{"formula": "orthorhombic Ag5AuLa6", "sg": "Cmmm, No. 65", "xc": "DFT (r2SCAN)", "worst-axis ρ0λ [×10⁻¹⁶ Ω m²]": 15.8}
{"formula": "tetragonal Co9EuSi2", "sg": "I41/amd, No. 141", "xc": "DFT (r2SCAN)", "worst-axis ρ0λ [×10⁻¹⁶ Ω m²]": 20.4, "transport spin polarisation [%]": 67}
{"formula": "tetragonal MgPt4Sr2Zn3", "sg": "P-4m2, No. 115", "xc": "DFT (r2SCAN)", "worst-axis ρ0λ [×10⁻¹⁶ Ω m²]": 27.2}
{"formula": "orthorhombic CuRuY", "sg": "Imma, No. 74", "xc": "DFT (r2SCAN)", "worst-axis ρ0λ [×10⁻¹⁶ Ω m²]": 19.9}
{"formula": "Sr2Mg5Zn12", "sg": "R-3m", "xc": "DFT (r2SCAN)", "worst-axis ρ0λ [×10⁻¹⁶ Ω m²]": 24.6}
{"formula": "V3Pd6Pt2", "sg": "P-1", "xc": "DFT (r2SCAN)", "worst-axis ρ0λ [×10⁻¹⁶ Ω m²]": 23.8}
{"formula": "InSn2Se3", "sg": "I4/mmm", "xc": "r²SCAN+rVV10", "worst-axis ρ0λ [×10⁻¹⁶ Ω m²]": 59.3}
{"formula": "orthorhombic Nb12Sn3Zn", "sg": "Pmmm, No. 47", "xc": "DFT (r2SCAN)", "worst-axis ρ0λ [×10⁻¹⁶ Ω m²]": 13.0}
{"formula": "tetragonal AgMg5Pd4", "sg": "P4/mmm, No. 123", "xc": "DFT (r2SCAN)", "worst-axis ρ0λ [×10⁻¹⁶ Ω m²]": 13.1}
{"formula": "monoclinic BaBiPt", "sg": "C2/m, No. 12", "xc": "r²SCAN+rVV10", "worst-axis ρ0λ [×10⁻¹⁶ Ω m²]": 142}
{"formula": "orthorhombic Ag5Al5Sr2", "sg": "Amm2, No. 38", "xc": "DFT (r2SCAN)", "worst-axis ρ0λ [×10⁻¹⁶ Ω m²]": 29.6}
{"formula": "orthorhombic CoIrRu", "sg": "Cmcm, No. 63", "xc": "DFT (r2SCAN)", "worst-axis ρ0λ [×10⁻¹⁶ Ω m²]": 19.9}